Calculated properties

We ran optB88-vdW//rev-vdW-DF2 on the reaction CHCCHCHCHCCH* → CHCCHCHCHCC* + H* on Rh(100) (remark: not checked against measurements) and found that its reaction energy (each species adsorbed separately) is 0.30 eV. When the complex formed by a Zn-for-Sn substitution and an O vacancy (Zn_Sn–V_O) in rutile SnO2 (P4_2/mnm) (most stable geometry for each charge state) is calculated with r2SCAN (remark: not checked against measurements), the lowest principal value of the elastic dipole (positive if it expands the crystal) (charge +2, Fermi level at the valence band top) is -7.9 eV, the middle principal value of the elastic dipole (positive if it expands the crystal) (charge +2, Fermi level at the valence band top) is 9.2 eV and the highest principal value of the elastic dipole (positive if it expands the crystal) (charge +2, Fermi level at the valence band top) is 9.9 eV. When an ordered monolayer of the carboxylic acid C12H22O2 (R-COOH → RCOO* + ½ H2, R = undec-10-enyl) on adsorbate-free TiN(100) (coverage 3.74 molecules nm⁻², 1 per surface cell) is calculated with rev-vdW-DF2 (remark: this kind of calculation missed its lab check; such tilts were far too large), the tilt of the tails from the surface normal is 49 degrees. We ran B3LYP-D4/C-PCM on the intermediate for breaking the Sn-O bond of SnF3-OSn(OH)3 by HF with H3O⁺ in water, with SnF3-OSn(OH)3 as a cluster model of SnO2 (3 further explicit waters, etchant at 1 mol/L, its parts already together, a path on which the metal first binds the new group; at this point: with the bond whole and a new group other than water on the metal) and found that its Sn-O distance (bond to the leaving group) is 2.099 Å. We ran optB88-vdW//rev-vdW-DF2 on AlH3(N(CH3)3) adsorbed on Al/Cu-terminated θ-CuAl2(101) (remark: the same calculation in rev-vdW-DF2 missed its lab check; a bond is so stretched that an adsorbate may be little more than its pieces) and found that its adsorption energy (negative if bound) is -1.16 eV and its formation energy (against Al(s), CH4(g), NH3(g) and H2(g)) is 1.23 eV. When the gas-phase reaction MoO2F2 + HN(CH3)2 → MoO2(N(CH3)2)F + HF is calculated with ωB97M-V//ωB97X-D3(BJ), the Eckart tunneling factor at the highest transition state (100 °C) is 1, the Eckart tunneling factor at the highest transition state (200 °C) is 1, the Eckart tunneling factor at the highest transition state (300 °C) is 1 and the Eckart tunneling factor at the highest transition state (400 °C) is 1. When the reaction AlH3(N(CH3)3)* → AlH2(N(CH3)3)* + H* on Al-terminated γ-TiAl(110) precovered with 3.7 N(CH3)2 per nm² (1.37 nm² cell) is calculated with harmonic transition-state theory on r²SCAN+rVV10//rev-vdW-DF2 (remark: the same calculation in rev-vdW-DF2 missed its lab check on clean surfaces' barriers; the layer rearranges into a higher form than its reference, and a lower one may exist; an adsorbed state may be short-lived; the slab's lower magnetic state isn't used; may be too fast, as any rise to the separated fragments isn't counted), the log10 of the forward rate constant in s⁻¹ (200 °C) is 12.7, the log10 of the forward rate constant in s⁻¹ (300 °C) is 12.8 and the log10 of the forward rate constant in s⁻¹ (400 °C) is 12.9. When gas-phase abstraction from Zn(C2H5)2 by atomic chlorine to form Zn(CH3CH)(C2H5) and HCl is calculated with ωB97M-V//ωB97X-D3(BJ), the reaction enthalpy at 298 K is -35.0 kJ/mol, the Gibbs energy of reaction at 100 °C and 1 bar is -49.4 kJ/mol, the Gibbs energy of reaction at 200 °C and 1 bar is -53.3 kJ/mol, the Gibbs energy of reaction at 300 °C and 1 bar is -57.2 kJ/mol and the Gibbs energy of reaction at 400 °C and 1 bar is -61.1 kJ/mol.